With GGA-PBEsol, we obtain for the thallium cadmium indium bromide TlCdInBr<sub>6</sub> (P312) a second-order elastic constant C<sub>13</sub> of 13.28 GPa, a second-order elastic constant C<sub>33</sub> of 15.87 GPa, a second-order elastic constant C<sub>44</sub> of 7.75 GPa, an isotropic Poisson ratio (VRH) of 0.340, a polycrystalline longitudinal elastic wave velocity v<sub>l</sub> of 2.294 km/s and a v<sub>t</sub> (polycrystal) of 1.130 km/s.
With GGA-PBEsol, we obtain for intermetallic Hf<sub>2</sub>TaRu (P4/mmm) a second-order elastic constant C<sub>13</sub> of 129.7 GPa, a second-order elastic constant C<sub>33</sub> of 226.1 GPa, a second-order elastic constant C<sub>44</sub> of 91.02 GPa, an isotropic Poisson ratio (VRH) of 0.304, a polycrystalline longitudinal elastic wave velocity v<sub>l</sub> of 4.343 km/s and a v<sub>t</sub> (polycrystal) of 2.304 km/s.
With r²SCAN, we obtain for intermetallic Rh<sub>2</sub>CoAl<sub>3</sub> (P4/mmm) a second-order elastic constant C<sub>13</sub> of 130.4 GPa, a second-order elastic constant C<sub>33</sub> of 349.2 GPa, a second-order elastic constant C<sub>44</sub> of 131.7 GPa, a maximum site-projected spin moment of 0.681 μ_B, an isotropic Poisson ratio (VRH) of 0.251 and a polycrystalline longitudinal elastic wave velocity v<sub>l</sub> of 6.940 km/s.
Calculations on the scandium bismuth sulfide ScBi<sub>3</sub>S<sub>6</sub> (R-3) with GGA-PBEsol yield a second-order elastic constant C<sub>13</sub> of 55.84 GPa, a second-order elastic constant C<sub>33</sub> of 72.75 GPa, a second-order elastic constant C<sub>44</sub> of 17.92 GPa and an isotropic Poisson ratio (VRH) of 0.383.
Calculations on HfTiAg2 (P4mm) with GGA-PBEsol yield a second-order elastic constant C<sub>13</sub> of 112.6 GPa, a second-order elastic constant C<sub>33</sub> of 169.5 GPa, a second-order elastic constant C<sub>44</sub> of 87.68 GPa, an isotropic Poisson ratio (VRH) of 0.310, a polycrystalline longitudinal elastic wave velocity v<sub>l</sub> of 4.482 km/s and a v<sub>t</sub> (polycrystal) of 2.353 km/s.
With GGA-PBEsol, we obtain for intermetallic Fe<sub>3</sub>Ga (I4/mmm) a second-order elastic constant C<sub>13</sub> of 189.2 GPa, a second-order elastic constant C<sub>33</sub> of 229.2 GPa, a second-order elastic constant C<sub>44</sub> of 154.1 GPa, a maximum site-projected spin moment of 2.409 μ_B, an isotropic Poisson ratio (VRH) of 0.339 and a polycrystalline longitudinal elastic wave velocity v<sub>l</sub> of 5.904 km/s. In experiments on Fe3Ga (Fm-3m), the ordered moment is 2.18 μB (for Fe, 298 K, site D).
With LDA, we obtain for intermetallic KCdBi (P4/nmm) a second-order elastic constant C<sub>13</sub> of 17.79 GPa, a second-order elastic constant C<sub>33</sub> of 44.13 GPa, an isotropic Poisson ratio (VRH) of 0.314, a polycrystalline longitudinal elastic wave velocity v<sub>l</sub> of 2.689 km/s, a v<sub>t</sub> (polycrystal) of 1.400 km/s and a Debye temperature from elastic constants of 149.4 K.
Calculations on SnZrO3 (R-3) with rVV10 yield a second-order elastic constant C<sub>13</sub> of 17.56 GPa, a second-order elastic constant C<sub>33</sub> of 25.75 GPa, a second-order elastic constant C<sub>44</sub> of 10.19 GPa and an isotropic Poisson ratio (VRH) of 0.263.
Calculations on intermetallic Fe<sub>5</sub>Ir<sub>4</sub> (I4/mmm) with GGA-PBEsol (remark: not the ground state) yield a second-order elastic constant C<sub>13</sub> of 166.7 GPa, a second-order elastic constant C<sub>33</sub> of 325.4 GPa, a second-order elastic constant C<sub>44</sub> of 201.2 GPa, a maximum site-projected spin moment of 1.958 μ_B, an isotropic Poisson ratio (VRH) of 0.237 and a polycrystalline longitudinal elastic wave velocity v<sub>l</sub> of 5.292 km/s.
Calculations on MgBiO3 (R3) with GGA-PBEsol yield a second-order elastic constant C<sub>13</sub> of 68.86 GPa, a second-order elastic constant C<sub>33</sub> of 170.8 GPa, a second-order elastic constant C<sub>44</sub> of 55.14 GPa and an isotropic Poisson ratio (VRH) of 0.297.
Calculations on Fe5Pt4Pd (P4/mmm) with GGA-PBEsol yield a second-order elastic constant C<sub>13</sub> of 170.2 GPa, a second-order elastic constant C<sub>33</sub> of 336.3 GPa, a second-order elastic constant C<sub>44</sub> of 130.5 GPa, a maximum site-projected spin moment of 2.935 μ_B, an isotropic Poisson ratio (VRH) of 0.294 and a polycrystalline longitudinal elastic wave velocity v<sub>l</sub> of 5.059 km/s.
With GGA-PBEsol, we obtain for intermetallic MnFeAl (P4/nmm) a second-order elastic constant C<sub>13</sub> of 147.8 GPa, a second-order elastic constant C<sub>33</sub> of 254.8 GPa, a second-order elastic constant C<sub>44</sub> of 158.0 GPa, a maximum site-projected spin moment of 1.752 μ_B, an isotropic Poisson ratio (VRH) of 0.241 and a polycrystalline longitudinal elastic wave velocity v<sub>l</sub> of 7.006 km/s.
Calculations on intermetallic Ti<sub>5</sub>Co<sub>3</sub>Al<sub>2</sub> (P4/mmm) with GGA-PBEsol (remark: doubtful: it relaxed to a cell whose proportions differ from the given one's by over 8%) yield a second-order elastic constant C<sub>13</sub> of 116.5 GPa, a second-order elastic constant C<sub>33</sub> of 194.9 GPa, a second-order elastic constant C<sub>44</sub> of 73.07 GPa, a maximum site-projected spin moment of 0.538 μ_B, an isotropic Poisson ratio (VRH) of 0.317 and a polycrystalline longitudinal elastic wave velocity v<sub>l</sub> of 6.341 km/s.
With GGA-PBEsol, we obtain for the magnesium zinc oxide Mg<sub>4</sub>Zn<sub>3</sub>O<sub>7</sub> (I4/mmm) a second-order elastic constant C<sub>13</sub> of 119.9 GPa, a second-order elastic constant C<sub>33</sub> of 273.0 GPa, a second-order elastic constant C<sub>44</sub> of 112.5 GPa and an isotropic Poisson ratio (VRH) of 0.259.
With GGA-PBEsol, we obtain for intermetallic Pd<sub>4</sub>Ni<sub>4</sub>Pt (I4/mmm) a second-order elastic constant C<sub>13</sub> of 185.5 GPa, a second-order elastic constant C<sub>33</sub> of 267.2 GPa, a second-order elastic constant C<sub>44</sub> of 116.2 GPa, a frequency of the highest optical mode at Γ in the computed cell of 233.6 1/cm, a maximum site-projected spin moment of 0.797 μ_B and an alloy formation enthalpy from the I4/mmm parent compounds Pd<sub>4</sub>Ni<sub>5</sub> and Pd<sub>4</sub>Pt<sub>5</sub> of -2.707 meV per atom.
Calculations on intermetallic MnCo<sub>3</sub> (R-3m) with GGA-PBEsol (remark: doubtful) yield a second-order elastic constant C<sub>13</sub> of 93.12 GPa, a second-order elastic constant C<sub>33</sub> of 465.8 GPa, a second-order elastic constant C<sub>44</sub> of 120.2 GPa, an isotropic Poisson ratio (VRH) of 0.230, a polycrystalline longitudinal elastic wave velocity v<sub>l</sub> of 6.593 km/s and a v<sub>t</sub> (polycrystal) of 3.902 km/s.